Calculated properties

The nitrogen–hydrogen complex (N_{O}–H_{i}) in bixbyite yttrium oxide (charge +1, spin 1/2, about C1 symmetry, nucleus: O with 4 Y at 2.17 to 2.35 Å, 4.6 Å from the atom with the most spin) was studied in PBEsol on HSE06 geometries (remark: this charge is never the stable one), where its isotropic ¹⁷O hyperfine constant A_iso equals -1.58 MHz, its electron–nuclear dipolar coupling constant T for ¹⁷O (A∥ = A_iso + 2T) equals -3.56 MHz, its ¹⁷O quadrupolar coupling constant CQ equals -0.70 MHz and its N↑ − N↓ in the atom's Voronoi cell equals 0.023 electrons.

Sn on Zn's site in zinc-blende ZnS (F-43m) (in its lowest form at each charge) was studied in DFT-r2SCAN (remark: not checked against measurements), where its (+2/+1) defect level above the top of the valence band equals 1.05 eV, its pressure coefficient of ε(+2/+1) − EV equals -1 meV/GPa and its pressure coefficient of EC − ε(+2/+1) equals 59 meV/GPa.

Within RPBE, B diffusion along the Σ9 (221)[1-10] symmetric tilt grain boundary in fcc Ir (remark: the same calculation in r2SCAN missed its lab check) is found to have an excess energy of B on a substitutional site over the most favorable B configuration there of 1.29 eV and a ΔE(B_i) relative to the most stable B state there of 0.00 eV.

the aqueous-phase reaction of H2O2 with the indium silicate model cluster In(OH)2(H2O)–OSi(OH)3 that breaks the In–O bond but preserves the O–O bond (3 additional explicit waters, etchant concentration 1 mol/L, via initial coordination of the entering group to the metal) was studied in LC-ωPBE-D3(BJ)/SMD//B3LYP-D4 (remark: this method missed its lab check; includes the metal's uptake of water; the metal may hold too few waters; forms with a further bridge, which can be much lower, were left out), where its free-energy change from the separated reactants to the third intermediate at 25 °C (scissile bond intact, incoming non-water group coordinated to the metal) equals 0.5 kJ mol⁻¹ and its product-complex free energy at 25 °C, referenced to the free reactants equals -6.9 kJ mol⁻¹.

A surface O atom (bonded to Ge, and to Al of the adsorbate; level with the adsorbate-free surface's top heavy atom) beside the adsorbed product of the step O-H* + AlMe3 → O-AlMe2* + CH4 on Ge(100)-(2×1), with one OH and one H on each dimer, and every OH on the same side of the row (coverage 0.78 per nm²) was studied in HSE06 ΔSCF on r2SCAN+rVV10 geometries (remark: its lab check passed, but had no case like this; the product may have lower forms), where its O 1s binding energy (referenced to the vacuum level of the adsorbate-free surface, calibrated to one measured line) equals 534.24 eV.

Within DD-PBE0 on HSE06 geometries, Ca on Al's site next to S on N's site in wurtzite AlN (P63mc) (charge +1, spin 1/2, about Cs symmetry) is found to have a total spin population on the Al atoms of -0.01 electrons, a total spin population on the Ca atoms of 0.05 electrons, a total spin population on the N atoms of 0.96 electrons and a total spin population on the S atoms of 0.00 electrons.

the reaction in which HF2⁻, accompanied by NH4⁺, splits the Si–N bond of the silicon nitride model fragment Si(NH2)(OH)2-NHSiH3 in an aqueous medium (reactants plus 3 explicit H2O, preformed etchant complex conc. 1 M, associative mechanism) was studied in ωB97M-V/SMD//B3LYP-D4 (remark: this method missed its lab check; probably overstates the barrier, as another protonated group would leave first; ωB97M-V's Si-N barriers are far below those from measured etch rates), where its Gibbs free energy of activation ΔG‡ at 25 °C for the greatest climb from the reactants or any previously reached minimum equals 52.4 kJ mol⁻¹ and its log10 of the pseudo-first-order Eyring rate constant per bond in s⁻¹ at 25 °C and 1 mol/L preassociated etchant equals 3.6.

The niobium–zirconium complex (Nb_{Hf}–Zr_{Hf}) in m-hafnium oxide (charge -1, spin 1, about C1 symmetry, nucleus: O with 3 Hf at 2.12 to 2.20 Å and 1 Nb at 2.25 Å, 2.25 Å from the atom with the most spin) was studied in r2SCAN on HSE06 geometries (remark: in a test radical the isotropic part was over 25% off the all-electron value), where its isotropic ¹⁷O hyperfine constant A_iso equals -1.02 MHz and its electron–nuclear dipolar coupling constant T for ¹⁷O (A∥ = A_iso + 2T) equals 0.86 MHz.

Within ωB97X-D3(BJ), the gas-phase reaction WCl5 + cyclo[OSiH2OSiH2OSiH2OSiH2] → W(OSiH2OSiH2OSiH2OSiH2Cl)Cl4 (second reactant: a molecular model of a siloxane ring of four Si; surface modeled: silica) (remark: the new group bends back onto the metal, which a surface may not allow) is found to have a r(W···Cl) in the product (cleaved bond) of 5.06 Å, a Mayer bond order of the broken W-Cl bond in the product of 0.00, a length of the newly formed W–O bond in the product of 1.83 Å, a W-O Mayer BO (bond formed, product) of 1.19, a length of the newly formed Si–Cl bond in the product of 2.05 Å and a Si-Cl Mayer BO (bond formed, product) of 1.15.

gaseous AlMe2(Me-amd) (name: (N,N'-dimethylacetamidinato)dimethylaluminium) was studied in binary-encounter-Bethe (BEB) theory on G0W0 levels//ωB97X-D3(BJ) (remark: not checked against measurements), where its electron-impact total ionization cross section (TICS) at 70 eV equals 25.5 Å², its electron-impact total ionization cross section (TICS) at 100 eV equals 24.6 Å², its electron-impact total ionization cross section (TICS) at 200 eV equals 19.2 Å², its electron-impact total ionization cross section (TICS) at 500 eV equals 11.1 Å² and its electron-impact total ionization cross section (TICS) at 1000 eV equals 6.72 Å².

Within optB88-vdW//rev-vdW-DF2, the reaction Ru(dmbd)(CO)* → Ru(CO)* + dmbd* on Al/Ru-terminated RuAl(110) (dmbd: 2,3-dimethylbutadiene) (remark: this method puts whole depositions too far uphill) is found to have a reaction energy E_rxn, non-interacting separate adsorbates of 0.53 eV.

Within r2SCAN+rVV10, the band of the Mo-Cl stretch of Cl bonded to Mo (mixed with the Al-Cl stretch of Cl bonded to Al and Mo; one mode per cell) at the reacting site after the step MoO2Cl2 → MoO2Cl* + Cl* on bare Al(111) (1.1 nm² cell) (remark: the product may have lower forms) is found to have a d_avg of the bonds involved in the stretching mode of 2.298 Å, a Cartesian force constant of the bonded pair projected onto the bond axis of 12.2 eV/Å² and a relative contribution of the named vibration to the band of 67 %.

Within HSE06 on r2SCAN geometries, Rh interstitial in a-Ta2O5 (averaged over cells with only the lowest-energy site of each counted) (remark: not checked against measurements; a learned potential made the glass) is found to have a (+3/+2) defect level above the top of the valence band of 2.42 eV, a (+2/+1) defect level above the top of the valence band of 2.85 eV and a (+1/-1) defect level above the top of the valence band of 3.60 eV.

the gas-phase oxidative addition MoCp2 + GeH4 → MoH(GeH3)Cp2 was studied in PBE0-D3(BJ)//ωB97X-D3(BJ) (remark: the same calculation in ωB97M-V missed its lab check on transition metals' reaction enthalpies), where its enthalpy change of the reaction at 298 K equals -151.2 kJ mol⁻¹.

Within RPBE//rev-vdW-DF2, C6H6-precovered Mo(321) (1.2 C6H6 per nm²) with adsorbed COOH (simulation cell of 1.67 nm² in the surface plane) (remark: the same calculation in rev-vdW-DF2 missed its lab check on clean surfaces) is found to have an E_f [H2O(g)/CH4(g)/H2(g) reference] of 1.30 eV.

Within rev-vdW-DF2, the band of the antisymmetric C-H stretch of CH2 bonded to C and three Ru (one mode per cell) at the reacting site after the step ZnEt* → Zn* + Et* (earlier: ZnEt2 dissociates at its bond to Et) on clean (0001) surface of ruthenium (lateral cell size 1.0 nm²) (remark: such values missed their lab check in r2SCAN+rVV10; the product may have lower forms) is found to have a harm. freq. of 2324 cm-1.

Within DFT-r2SCAN, rock salt AlN with As on 2.08% of the anion sites (Al48N47As periodic cell, no epitaxial constraint, relaxed lattice) (remark: not checked against measurements) is found to have an a-axis lattice parameter of 4.072 Å.

Within optB88-vdW on rev-vdW-DF2 geometries, an ordered monolayer of the thiol C6HF5S (R-SH → RS* + ½ H2, R = pentafluorophenyl) on (110) face of bare tantalum (coverage 3.72 molecules nm⁻², 2 per surface cell) (remark: not checked against measurements; a packing with broken molecules is lower, so the layer may not last) is found to have a ΔE_rxn per molecule (vs uncoated surface + gas, negative if favourable) of -3.05 eV.

Within DFT-r2SCAN, a Si dangling bond (backed by three O) with added F near the interface of SiO2 on Si0.5Ge0.5(001) strained to Si (3.2 Å from interface 2 on the amorphous SiO2 side) (remark: one site in one model; shallow levels aren't counted; a lower structure may be missing) is found to have a charge state stable throughout the band gap of Si0.5Ge0.5 of 0.00 e.

Within DFT-PBEsol, Co substituting for Al at the Σ3 (111)[1-10] symmetric tilt grain boundary in CsCl-type IrAl (one solute atom per 0.62 nm²) (remark: not checked against measurements) is found to have a solute segregation energy to the energetically preferred site from a substitutional site in bulk IrAl (negative if bound) of 0.42 eV.

Within transition-state theory on HSE06-D3(BJ)//r2SCAN+rVV10, the etch step (*O)SiF2(CH3) + H2O(g) → *OH + SiF2(CH3)(OH)(g) (H2O breaking the last Si-O back bond) on hydroxylated α-cristobalite SiO2(101) (4.9 OH/nm², single silanols) (periodic slab with a lateral area of 1.63 nm²) (remark: r2SCAN+rVV10 missed its lab check on barriers) is found to have a base-10 logarithm of the reaction rate in s⁻¹ per unoccupied site, starting from the gaseous reactant at 1 Torr and 25 °C of -14.4, a base-10 logarithm of the reaction rate in s⁻¹ per unoccupied site, starting from the gaseous reactant at 1 Torr and 250 °C of -7.6, a base-10 logarithm of the reaction rate in s⁻¹ per unoccupied site, starting from the gaseous reactant at 1 Torr and 600 °C of -3.9, a common logarithm of the rate coefficient in s⁻¹ for crossing the barrier from the adsorbed state at 25 °C of -14.0, a common logarithm of the rate coefficient in s⁻¹ for crossing the barrier from the adsorbed state at 250 °C of -3.0 and a common logarithm of the rate coefficient in s⁻¹ for crossing the barrier from the adsorbed state at 600 °C of 2.8.

Within r2SCAN ΔSCF on r2SCAN+rVV10 geometries, a C atom (in C2H6In; bonded to 3 H and In; one of 2 alike) of the adsorbed product of the step O-H* + InMe3 → O-InMe2* + CH4 on GaN(0001) with H2O adsorbed on a quarter of the first-layer Ga atoms and OH on all the others (θ = 0.95 nm⁻²) (remark: not checked against measurements; the slab has an unscreened polarization field; the surface is metastable, as it has a lower form; the product may have lower forms) is found to have a C 1s core-level shift relative to C bonded to 3 H and In in gas-phase InMe3 of -0.78 eV, an initial-state component of the C 1s core-level shift (CLS) with respect to C bonded to 3 H and In in the free InMe3 molecule of 0.27 eV and a ΔEFS(C 1s) relative to C bonded to 3 H and In in gaseous InMe3 of -1.05 eV.

Within r2SCAN+rVV10, Ti-substituted Pca2₁ Hf0.5Zr0.5O2, 12.5% of cation sites (in-plane lattice fixed to the polar phase's (111) plane at 0% biaxial strain, most stable orientation of this phase, one Hf14Zr14Ti4O64 special quasirandom structure) (remark: not checked against measurements) is found to have a pseudocubic lattice parameter, shortest axis of 4.991 Å, an intermediate-length cell edge in the pseudocubic setting of 5.036 Å and a maximum pseudocubic lattice parameter of 5.240 Å.

Within RPBE on rescaled r2SCAN geometries, iodine at an interstitial site (I_{i}) in iridium oxide (P42/mnm) (lowest-energy site, I coordinated by 3 O and 1 Ir, host Ir atoms relaxed off their lattice sites, I supplied by HI releasing H2) (remark: not checked against measurements; the small cell strains the interstitial, raising its energy) is found to have a solution energy without ZPE correction of 8.53 eV and an impurity solution energy after r2SCAN zero-point correction of 8.57 eV.

an individual O atom on the (110) surface of Ag was studied in transition-state theory on r2SCAN+rVV10 (remark: this method missed its lab check on barriers), where its adatom hop rate per path along the easy diffusion direction at 25 °C equals 7.2e+09 s⁻¹, its adatom hop rate per path along the easy diffusion direction at 100 °C equals 2.3e+10 s⁻¹ and its adatom hop rate per path along the easy diffusion direction at 250 °C equals 8.5e+10 s⁻¹.

Within B2GP-PLYP-D3(BJ)//ωB97X-D3(BJ), the gas-phase dissociative ionization e⁻ + CoCp(CO)(OH2) → CoCp(CO)⁺ + H2O + 2 e⁻ (remark: not checked against measurements; a ground state's spin is unsure; spin-contaminated) is found to have a minimum energy thermochemically required for the reaction at 0 K of 7.43 eV.

The recoil ejection of Ni from the surface of bare Ni(110) slab (single trajectory, 5.728 eV recoil of the topmost Ni atom along the outward surface normal, 7 Ni–Ni bonds to the substrate, cell area 0.68 nm², T = 0 K) was studied in r2SCAN molecular dynamics, where its increase in potential energy at t = 13.68 fs equals 0.79 eV, its increase in potential energy at t = 25.4 fs equals 1.76 eV, its increase in potential energy at t = 41.56 fs equals 2.79 eV, its increase in potential energy at t = 60.96 fs equals 3.63 eV, its increase in potential energy at t = 80.51 fs equals 4.23 eV and its increase in potential energy at t = 109.64 fs equals 4.80 eV.

Within transition-state theory with Eckart tunneling on PBE0-D3(BJ)//ωB97X-D3(BJ), the gas-phase ligand-exchange reaction ReF6 + BH3 → ReHF5 + BH2F (remark: not checked against measurements; strong spin-orbit coupling is left out) is found to have a log₁₀ of the rate coefficient in cm³ molecule⁻¹ s⁻¹ at 100 °C in the high-pressure limit of -16.7, a log₁₀ of the rate coefficient in cm³ molecule⁻¹ s⁻¹ at 200 °C in the high-pressure limit of -15.8, a log₁₀ of the rate coefficient in cm³ molecule⁻¹ s⁻¹ at 300 °C in the high-pressure limit of -15.2 and a log₁₀ of the rate coefficient in cm³ molecule⁻¹ s⁻¹ at 400 °C in the high-pressure limit of -14.8.

Within rev-vdW-DF2//r2SCAN+rVV10, the etch step (*C)Si(OH)3 + H2O(g) → *CH + Si(OH)4(g) (H2O breaking the last Si-C back bond; once the site has reacted with 2 H2O) on 4H-SiC(0001) with a single hydrogen atom chemisorbed on each first-layer Si atom (periodic slab with a lateral area of 0.98 nm²) (remark: r2SCAN+rVV10 missed its lab check on barriers; may include the relief of strain in an etched pit; on the hexagonally stacked one of this polytype's two terraces) is found to have a ΔE‡_rev (adsorbed products → TS) of 4.21 eV.

Al on Hf's site next to C on O's site in HfZrO4 (Pc) (polar orthorhombic phase, Hf and Zr in alternate (001) planes, charge 0, spin 1/2, on the O site with 2 Hf and 1 Zr at a mean 2.11 Å, about C1 symmetry) was studied in PBEsol on HSE06 geometries, where its total spin population on the Al atoms equals 0.01 electrons, its total spin population on the C atoms equals 0.69 electrons, its total spin population on the Hf atoms equals 0.02 electrons, its total spin population on the O atoms equals 0.23 electrons and its total spin population on the Zr atoms equals 0.04 electrons.

Cu(P(CH3)3)Cp adsorbed on Al-terminated θ-CuAl2(001) precovered with 6.0 C2H5 per nm² (1.83 nm² cell) was studied in RPBE//rev-vdW-DF2 (remark: the same calculation in rev-vdW-DF2 missed its lab check on clean surfaces; the search may have missed a lower arrangement of the layer), where its formation energy (against Cu(P(CH3)3)Cp(g)) equals 0.30 eV.

Within PBE0-D3(BJ)/SMD//B3LYP-D4, the aqueous reaction SiF3(SiH2CH3) + H2O → SiH3(CH3) + SiF3(OH) (undissociated molecules at 1 mol/L in pure water, no explicit solvent) (remark: checked against only a few measurements) is found to have a Gibbs free energy of reaction at 25 °C of -100.9 kJ mol⁻¹.